Simulation summary

Task: estimate the rev-vdW-DF2 result for the reaction Rh(acac)(CO)2* + O* → Rh(acac)(CO)* + CO2* on Rh(100) (acac: acetylacetonate) (remark: this method missed its lab check).
Answer: activation barrier with respect to the separately adsorbed reactants 1.71 eV

Q: What does HSE06 at r²SCAN's lattice give for Cl_O in monoclinic zirconium dioxide (charge 0, at a 3-fold site of O, C1 symmetry, atom: the defect's Cl, with 3 Zr and 9 O as neighbours)?
A: The Einstein frequency along the stiffest axis (all other atoms fixed) is 435 cm^-1.

Q: What does ωB97M-V//r²SCAN+rVV10 give for the etch step (*Si)2(*SiH)SiH + H2O(g) + H2O(g) → (*Si)2SiH(OH) + *SiH2 + H2O(g) (H2O breaking the Si-Si dimer bond, with a second H2O as the proton's relay) on Si(100)-(2×1), with one H on each dimer atom (1.18 nm² cell) (remark: not checked against measurements)?
A: The coadsorption energy of the two molecules before reaction (negative = bound) is -0.68 eV.

Q: What does r²SCAN+rVV10 give for antipolar o-Hf0.25Zr0.75O2 (Pbca) with 12.5% Ga cation substitution compensated by 3.12% vacancies on the O sublattice (zero external stress, random alloy modelled by one Zr21Hf7Ga4O62 SQS) (remark: not checked against measurements)?
A: The computed bandgap (counting any defect levels) is 4.21 eV.

Q: What does PBEsol ΔSCF on r²SCAN+rVV10 geometries give for a C atom (bonded to 2 O and C, and to W of the surface) of intact adsorbed CF3COOH on clean W(110) surface (0.88 nm⁻² coverage) (remark: its lab check passed, but had no case like this)?
A: The C 1s binding energy (referenced to the Fermi level, calibrated to one measured line) is 286.94 eV.

Task: estimate the r2SCAN result for cleavage along the (101) plane of gallium(III) oxide (C2/m) (β-gallia structure, lattice parameters b < c < a, monoclinic angle 104°, corrugated surfaces interpenetrating by 1.27 Å, gallium termination on each) (remark: this cut was chosen for its relaxed work, and a flat one may break fewer bonds).
Answer: decohesion energy without relaxation at a separation of 0.15 Å beyond the equilibrium interplanar spacing 0.257 J/m^2, decohesion energy without relaxation at a separation of 0.3 Å beyond the equilibrium interplanar spacing 0.820 J/m^2, decohesion energy without relaxation at a separation of 0.45 Å beyond the equilibrium interplanar spacing 1.485 J/m^2, decohesion energy without relaxation at a separation of 0.6 Å beyond the equilibrium interplanar spacing 2.150 J/m^2, decohesion energy without relaxation at a separation of 0.8 Å beyond the equilibrium interplanar spacing 2.952 J/m^2 and decohesion energy without relaxation at a separation of 1.05 Å beyond the equilibrium interplanar spacing 3.767 J/m^2

Task: estimate the HISS result for the (Hf_Si + F_O) complex in α-quartz silicon dioxide (P3221) (spin-polarized, total moment 0 μB at charge state +1 and 1 μB at charge state 0, not the lowest-energy structure but a metastable one at charge state +1) (remark: it has rearranged away from the named sites; one charge is never the lowest (negative U); one vibration describes it poorly; such values missed their lab check).
Answer: Huang–Rhys factor for lattice relaxation after the charge-state change 0 → +1, evaluated in charge state +1 110, 1D effective phonon energy ħΩ, charge +1, +1/0 CCD 33 meV, Huang–Rhys factor for lattice relaxation after the charge-state change +1 → 0, evaluated in charge state 0 68, 1D effective phonon energy ħΩ, charge 0, +1/0 CCD 30 meV and PL band width W(0 K) for hole capture by the 0 state 0.74 eV

Task: estimate the r2SCAN result for the (Zn_Al + S_N) complex in wurtzite aluminum nitride (charge 0, atom: Zn with 3 N at 1.97 to 1.98 Å and 1 S at 2.25 Å, part of the defect).
Answer: ground-state Bader charge of Zn 1.02 e

Task: estimate the B3LYP-D4/C-PCM result for the second transition state in the aqueous cleavage of the Si-O bond of Si(NH2)2(OH)-OSiH3 (a cluster model of silicon oxynitride) by HF with H3PO4 (3 further explicit waters, etchant at 1 mol/L, its parts already together, associative path; at this point: H transfer).
Answer: length of the Si–O bond to the leaving group 1.653 Å and imaginary frequency (absolute value) 474 cm^-1

Q: What does PBEsol give for Pt diffusion along the coincident-site Cu(111)/TaN(0001) heterointerface (N-terminated, WC-type TaN) (near-coincidence 4:3 cell, rotated through 30°, TaN layer under -0.6% and -0.6% in-plane strain) (remark: the same calculation in r2SCAN missed its lab check; an idealized interface)?
A: The segregation energy referenced to the solute's lowest-energy site in bulk Cu (negative values favor segregation) is -0.02 eV.

Q: What does r²SCAN ΔSCF on r²SCAN+rVV10 geometries give for an N atom (bonded to 2 C and Si) of intact adsorbed SiH2(NEt2)2 on amorphous InGaZnO4 with 6.9 OH per nm² (coverage 0.43 per nm²) (remark: not checked against measurements; one small patch, and a learned potential made the glass; the surface is metastable, as it has a lower form; at best metastable, as a reacted form is lower; a bond of the surface opens)?
A: The N 1s CLS relative to N bonded to 2 C and one Si in free bis(diethylamino)silane is -1.04 eV, the initial-state part of the N 1s shift (relative to N bonded to 2 C and Si in gaseous SiH2(NEt2)2) is -0.09 eV and the final-state (screening) part of the N 1s shift (relative to N bonded to 2 C and Si in gaseous SiH2(NEt2)2) is -0.95 eV.

Q: What does PBE0-D3(BJ) on r²SCAN+rVV10 geometries give for the reaction Y-O + H2 → Y-H + H-O of one molecule with one Y-O bond in non-crystalline Y2O3 (a 2.28-Å bond chosen so that the product is low in energy, with 6 O on the attacked Y and 4 Y on the leaving O at 89°, 100° and 134° to the bond) (remark: barely checked against measurements; a learned potential made the glass; other bonds change too; probably about 0.2 eV too low, to judge by coupled cluster on molecules; the search is unsure in glasses with a metal; the attacked bond doesn't fully break)?
A: The barrier height ΔE‡ relative to the infinitely separated molecule and glass is 0.55 eV and the activation energy relative to the molecule's lowest-energy state next to the bond is 0.33 eV.

Task: estimate the LDA result for Pca2₁ Hf0.75Zr0.25O2 with 12.5% Gd on cation sites, compensated by vacancies on 3.12% of O sites (zero external stress, random alloy modelled by one Hf21Zr7Gd4O62 SQS) (remark: not checked against measurements).
Answer: average high-frequency dielectric constant ε∞ 5.10

Task: estimate the HSE06 result for V_Ga near the interface of pseudomorphic Al0.25Ga0.75N on GaN(0001) (in GaN, 6.2 Å from interface 1 (GaN (0001), Ga face, against Al0.25Ga0.75N), 4 N neighbours) (remark: one site in one model; a metastable level; a broken-symmetry spin state; this method missed its lab check).
Answer: trap energy ET − Ev in GaN band-edge reference, vertical transition +1 → 0 1.07 eV, Franck-Condon relaxation energy in charge state 0 after the vertical transition from +1 0.35 eV, trap energy ET − Ev in GaN band-edge reference, vertical transition 0 → +1 0.32 eV, Franck-Condon relaxation energy in charge state +1 after the vertical transition from 0 0.40 eV and mass-weighted atomic displacement on charge capture or emission, ΔQ (+1/0) 1.7 amu^½ Å

Task: estimate the r²SCAN+rVV10 result for the reaction BCl3 → BCl2* + Cl* (dissociative adsorption) on bare β-Si3N4(0001) (1.50 nm² supercell).
Answer: ZPE correction to the pre-reaction adsorption energy 0.04 eV and zero-point-energy change from the separated reactants to the product 0.07 eV

Q: What does LAK on r²SCAN geometries give for P-4m2 GaAlAs2 with 6.8×10²⁰ Te atoms/cm³ occupying 3.12% of the As positions (ordered alloy, neutral dopants in a periodic supercell, undoped r2SCAN lattice parameters, without SOC) (remark: not checked against measurements)?
A: The ΔEV on doping (host-core aligned) is -0.051 eV, the unfolded weight at the valence band edge Ev is 100 %, the Te character at the top of the valence band is 2.7 %, the host-core-aligned shift of the conduction band minimum (CBM) with doping is -0.049 eV, the retained spectral weight at the conduction band minimum (CBM) is 99 % and the projection of the CBM state onto Te is 1.9 %.

Q: What does harmonic transition-state theory on optB88-vdW//rev-vdW-DF2 give for CH3CH2OH(ads) → CH3CH2O(ads) + H(ads) on Ru(0001) at a C2H5 precoverage of 4.9 nm⁻² (surface cell area 1.02 nm²) (remark: the same calculation in rev-vdW-DF2 missed its lab check on clean surfaces' barriers; the layer has a lower arrangement that the search missed; the layer rearranges into a lower form than its reference; the search may have missed a lower arrangement of the layer)?
A: The log10 of the forward rate coefficient in s⁻¹ at 200 °C is 9.3, the log10 of the forward rate coefficient in s⁻¹ at 300 °C is 9.9, the log10 of the forward rate coefficient in s⁻¹ at 400 °C is 10.4 and the lg(k_rev/s⁻¹) at 300 °C, site-normalised, unit coverages is 4.8.

Q: What does r²SCAN+rVV10 + transition-state theory with a kT/h prefactor give for an intact Si-N bond near the Si3N4/Si interface on the (001) face (1.8 Å into the amorphous Si3N4 from interface 1, total charge 0, reaction: among the atoms of Si-N + H2O, a step that breaks Si-N and O-H and forms Si-O and N-H) (remark: one path at one site in one model; a more direct path may be much lower; not checked against measurements)?
A: The log10 kf (kf in s⁻¹, ZPE-corrected) at 125 °C is -3.0, the log10 kf (kf in s⁻¹, ZPE-corrected) at 400 °C is 3.7, the log10 of the backward rate constant in s⁻¹, including ZPE correction, at 125 °C is -5.2 and the log10 of the backward rate constant in s⁻¹, including ZPE correction, at 400 °C is 2.4.

Task: estimate the r2SCAN result for interstitially incorporated Rh in amorphous LaAlO3 (q = +1, midgap Fermi level, mean over the most stable site in each supercell) (remark: not checked against measurements; a learned potential made the glass).
Answer: heat of solution relative to bulk Rh 1.84 eV and solution energy with a gas-phase Rh atom as reference -3.56 eV

Q: What does ωB97M-V/SMD//B3LYP-D4 give for third transition state, HF2⁻(aq) cleavage of Si-Si in Si(SiH3)F2-SiH3 (cluster model of Si) (4 further explicit waters, etchant at 1 mol/L, associative path; at this point: Si-Si breaks)?
A: The Wiberg bond order (WBO) of the silicon–silicon bond to the leaving group is 0.26, the q_IAO(central Si) is 1.59 e and the IAO-derived partial atomic charge on the Si being displaced is -0.20 e.

Task: estimate the HSE06 result for the (Si_B + C_N) complex in boron nitride (F-43m) (charge +1, spin 1/2, about C3v symmetry, nucleus: N with 3 B at 1.57 Å and 1 Si at 1.69 Å, 2.81 Å from the atom with the most spin, mean of 3 alike) (remark: probably depends on the cell's size).
Answer: isotropic part of the nitrogen-14 hyperfine tensor 1.28 MHz, dipolar hyperfine coupling T of ¹⁴N (A∥ = A_iso + 2T) 1.73 MHz, quadrupolar coupling constant CQ for nitrogen-14 -0.74 MHz, η_EFG 0.37, N↑ − N↓ in the atom's Voronoi cell 0.025 electrons and s-orbital spin population in the atom's PAW sphere 0.001 electrons

Q: What does r²SCAN on HSE06 geometries give for Zn on Ti's site in tetragonal SrTiO3 (I4/mcm) (charge -1, spin 1/2, about C1 symmetry, nucleus: O with 2 Ti at 1.89 to 2.08 Å and 3 Sr at 2.70 to 2.79 Å, 5.1 Å from the atom with the most spin) (remark: this charge is never the stable one; some of the distortion may be the host's own; in a test radical the isotropic part was over 25% off the all-electron value)?
A: The isotropic ¹⁷O HFCC is -8.74 MHz and the ¹⁷O anisotropic HFCC A_aniso (A∥ = A_iso + 2A_aniso) is -8.14 MHz.

Q: What does rev-vdW-DF2 give for the band of the bend of IrH bonded to 9 Ir (the higher in wavenumber of 2 such; one mode per cell) at the reacting site after the step H2 → H* + H* (H2 dissociates at a bond to H) on clean Ir(111) surface (cell area 1.0 nm²) (remark: not checked against measurements; the product may have lower forms)?
A: The out-of-plane IR intensity per cell is 0.0 km/mol.

Task: estimate the r2SCAN result for an O atom (of a hydroxyl; neighbours Ga at 1.88 Å (which has 4 O), Zn at 2.07 Å (4 O); H at 0.969 Å; 0.97 Å from the defect) at interstitial H (charge -1; as a hydroxyl; nearest metals Ga at 2.4 Å, Zn at 2.6 Å, In at 3.0 Å, Ga at 3.1 Å and Ga at 3.5 Å) in a-In–Ga–Zn–O with cation ratio In:Ga:Zn = 1:2:1 (remark: not checked against measurements; a learned potential made the glass; it may ionize in a larger cell; metals trap two of the electrons, and in HSE06 such forms are almost never as stable as charge +1; without the cell's charged background, about 0.2 eV higher per unit of positive charge; with the core hole its sign may differ).
Answer: initial-state O 1s binding energy relative to the average for oxygen in the defect-free film 1.15 eV and initial-state ΔBE(O 1s) vs. the same atom without the defect 1.14 eV

Q: What does HSE06 on r²SCAN geometries give for a Zn atom (bonded to 4 O at 1.94 to 2.27 Å) in indium zinc oxide (amorphous, 1 In per 2 Zn) (pristine, quenched model 3) (remark: such values missed their lab check; a learned potential made the glass)?
A: The electric quadrupole interaction constant C_Q(⁶⁷Zn) is 35.0 MHz.

Task: estimate the r²SCAN+rVV10 result for a shorted capacitor of wurtzite Zn0.67Mg0.33O (0001) between C-ended TaC(111) electrodes (8 cation planes thick, ordered alloy with zigzag chains of the rarer cation, rock-salt TaC strained to fit the film, abrupt single-domain model, at the interface that the polarization points away from) (remark: not checked against measurements).
Answer: areal number density of film O to electrode C contacts 11.0 per nm², shortest O(film)–C(electrode) distance 1.51 Å, ⟨d⟩ of O(film)–C(electrode) contacts 1.51 Å, areal number density of film Mg to electrode C contacts 7.3 per nm², shortest Mg(film)–C(electrode) distance 2.60 Å and ⟨d⟩ of Mg(film)–C(electrode) contacts 2.60 Å

Task: estimate the r2SCAN result for bcc Mo Σ3 (111)[1-10] symmetric tilt grain boundary containing Sc solute (solute swapped for a Mo atom 2.9 Å from the plane of the boundary, one per 0.69 nm² of boundary area) (remark: this method missed its lab check).
Answer: segregation energy from substitutional solution in bulk molybdenum (negative when the solute is bound) 0.20 eV

Q: What does PBEsol ΔSCF on r²SCAN+rVV10 geometries give for an F atom (bonded to C, and to La of the surface) of intact adsorbed hexafluoroacetylacetone (enol) on bare hexagonal La2O3(0001) surface (0.83 nm⁻² coverage) (remark: its lab check passed, but had no case like this; a little less sure, as it converged slowly)?
A: The F 1s binding energy (referenced to the vacuum level of the adsorbate-free surface, calibrated to one measured line) is 692.72 eV.

Q: What does r2SCAN give for the (Si_Hf + Mg_Hf) complex in o-hafnia (Pca21) (charge -2, C1 symmetry, local vibrational mode: the 2nd highest of 2, mainly a stretch of O-Si) (remark: the structure may be metastable in r2SCAN; may lie within the host's longitudinal optical band)?
A: The mode kinetic energy fraction on O at 1.69 Å from the defect's Si is 0.46, the fraction of the mode's kinetic energy localized on the defect's Si atom is 0.19 and the mode kinetic energy fraction on O at 1.80 Å from the defect's Si is 0.02.

Q: What does r2SCAN give for an O vacancy with 2 H atoms added near the interface between SiO2 and GaN(1-100) (at a depth of 0.7 Å in amorphous SiO2 from interface 1) (remark: one site in one model; not checked against measurements)?
A: The binding energy of 2 H relative to free atoms (positive = bound), in charge state +1 before and after is 4.92 eV, the binding energy of 2 H relative to free atoms (positive = bound), in charge state 0 before and after is 4.29 eV and the binding energy w.r.t. 2 gas-phase H atoms (positive when bound), Fermi level at the conduction band edge of GaN is 4.29 eV.

Q: What does DD-r²SCAN give for N on O's site in cubic Sc2O3 (Ia-3) (net spin 1 μB at charge +4 and 2 μB at charge +3, in a metastable form at charge +3) (remark: it has rearranged away from the named sites; one charge is never the lowest (negative U); such values missed their lab check)?
A: The Eem for electron capture at q = +4 (vertical, if radiative) is 1.68 eV, the optical ionization energy (vertical) for electron detrapping from charge +3 is 4.07 eV, the photon energy of vertical emission on hole capture at charge +3, if radiative is 2.64 eV and the vertical photoionisation energy for hole release from charge state +4 is 5.03 eV.

Task: estimate the r²SCAN+rVV10 on rev-vdW-DF2 geometries result for an ordered monolayer of the alkene C14H28 (C-H* + R-CH=CH2 → C-CH2CH2R*, R = dodecyl) on diamond(111):H at full coverage (one H per topmost C atom) (coverage 5.21 molecules nm⁻², 2 per surface cell) (remark: this kind of calculation missed its lab check; such changes were mostly too negative).
Answer: Φ_coated − Φ_uncoated (step in E_vac at zero band bending) -0.41 eV